Q: What does DFT (r2SCAN) give for monoclinic OsCdPb₂O₆ (space group #14)?
A: The 6s-projected electron count per Pb site in the occupied bands is 1.8, the centroid of the occupied Pb 6s PDOS (EF = 0) is -6.72 eV, the 6p-projected electron count per Pb site in the occupied bands is 0.9, the centroid of the occupied Pb 6p PDOS (EF = 0) is -4.42 eV, the 4d-projected electron count per Cd site in the occupied bands is 9.9 and the centroid of the occupied Cd 4d PDOS (EF = 0) is -8.15 eV.

Task: estimate the DFT (r2SCAN) result for tetragonal Pd₁₂Mn₃Si (space group #123).
Answer: 3d-projected local density of states at the Fermi level per eV per manganese atom 0.22, 4d-projected local density of states at the Fermi level per eV per palladium atom 0.79 and 3p-projected local density of states at the Fermi level per eV per silicon atom 0.23

Q: What does r2SCAN+U give for monoclinic copper(II) hexafluorotitanate (space group #15)?
A: The magnetization M is 0.00 Bohr magnetons per atom.

Task: estimate the DFT (r2SCAN) result for pyrochlore gadolinium pyrogermanate.
Answer: θCW -24 K

Task: estimate the DFT (r2SCAN) result for tetragonal MnMgP (space group #129).
Answer: bare intraband plasma frequency ħω_p 1.75 eV, energy of the lowest-lying plasmon 17.90 eV, opaque-surface solar absorptance α_sol 58 %, visible light transmittance of a 10 nm film 34 % and ⟨ε2^inter⟩ (800–2500 nm) 13

Q: What does r2SCAN+U give for Ba2ZrWO6 (space group I4/mmm)?
A: The average Bader charge of Ba is 1.58 e, the average Bader charge of Zr is 2.60 e, the average Bader charge of W is 2.50 e and the average Bader charge of O is -1.38 e.

Q: What does DFT (r2SCAN) give for monoclinic NpAsSe (space group #11)?
A: The Drude plasma frequency is 0.73 eV, the RMS Fermi velocity is 2.78 ×10⁵ m/s, the bulk resistivity × electron mean free path is 292 ×10⁻¹⁶ Ω m², the lowest plasma frequency ωp is 0.35 eV, the maximum plasma frequency is 1.13 eV and the ρλ product along the best axis is 131 ×10⁻¹⁶ Ω m².

Task: estimate the DFT (r2SCAN) result for tetragonal CuPt₂Rh (space group #123).
Answer: DOS at EF with SOC 0.79 per eV per atom and spin-orbit-corrected cohesive energy E_coh 4.95 eV per atom